Computed values

| formula | case | theory | remark | result |
|---|---|---|---|---|
| a-InGaZnO4 at a low density of 5.24 g/cm³ | O atom (of those within 4 Å) whose 1s level changes most at an O vacancy (charge +2) | r²SCAN with half a core hole | such values missed their lab check; a learned potential made the glass; most sites include a lasting rearrangement of the glass | centroid of the O K-edge absorption (over 528 to 548 eV, with 1 eV broadening, calibrated to ZnO's measured peak, highest of 16 sites) 539.19 eV; scatter (1σ) of the centroid of the O K-edge absorption (over 16 sites) 0.26 eV; shift of the onset of the O K-edge absorption (relative to the same atom without the defect, mean over 16 sites) -0.21 eV; shift of the onset of the O K-edge absorption (relative to the same atom without the defect, lowest of 16 sites) -1.22 eV; shift of the onset of the O K-edge absorption (relative to the same atom without the defect, highest of 16 sites) 0.32 eV; scatter (1σ) of the shift of the onset of the O K-edge absorption (over 16 sites) 0.42 eV |
| non-crystalline In2O3 | random O atom, pristine | r²SCAN with a full core hole | such values missed their lab check; a learned potential made the glass | centroid of the O K-edge absorption (over 528 to 548 eV, with 1 eV broadening, calibrated to ZnO's measured peak, mean over 32 sites) 538.22 eV; centroid of the O K-edge absorption (over 528 to 548 eV, with 1 eV broadening, calibrated to ZnO's measured peak, lowest of 32 sites) 537.64 eV; centroid of the O K-edge absorption (over 528 to 548 eV, with 1 eV broadening, calibrated to ZnO's measured peak, highest of 32 sites) 538.56 eV; scatter (1σ) of the centroid of the O K-edge absorption (over 32 sites) 0.23 eV; centroid of the O K-edge absorption (over 528 to 548 eV, with 1 eV broadening, calibrated to ZnO's measured peak, mean over the 13 sites where it's bonded to 3 In) 538.26 eV; centroid of the O K-edge absorption (over 528 to 548 eV, with 1 eV broadening, calibrated to ZnO's measured peak, mean over the 19 sites where it's bonded to 4 In) 538.19 eV |